formula & space group & system & method & result \\
\hline
K6AsBi & P-6m2 & -1% biaxial strain in the (10-10) plane & DFT (PBEsol) & energy difference ΔE with respect to the unstrained lattice 0.654 meV/atom; average in-plane normal stress (+ tensile, − compressive) -0.251 GPa \\
LaAlTeSe & Pm, No. 6 & -0.75% uniaxial strain along [010] & DFT (PBEsol) & energy difference ΔE with respect to the unstrained lattice 0.339 meV/atom; σ (uniaxial, tension positive) -0.539 GPa \\
scheelite-type zirconium orthosilicate & - & at 8 GPa & DFT (PBEsol) & median ħω of optical transitions 9.422 eV \\
Hg₂SiGe₂ & Cm, No. 8 & on the lattice of Sn2SiGe2 & WC & electronic density of states near the Fermi level (within about 0.2 eV) 0.439 states/eV per atom \\
WRhCoCu & F4̄3m, No. 216 & - & r2SCAN-L & net magnetic moment μ 0.3 μB/atom \\
ordered Ga₀.₂₅Al₀.₇₅P & Pmm2, No. 25 & -1.5% biaxial strain in the (100) plane & SevenNet-0+D3(BJ) (machine-learned potential) & volume per atom 20 Å³ per atom \\
Ta₄TiSSe₉ & R3m, No. 160 & - & rVV10 & electronic density of states near the Fermi level (within about 0.4 eV) 0.648 states/eV per atom \\
CdZrN₂ & I4₁/amd, No. 141 & +0.5% uniaxial strain along [001] & DFT (PBEsol) & energy difference ΔE with respect to the unstrained lattice 0.057 meV/atom; σ (uniaxial, tension positive) 0.560 GPa \\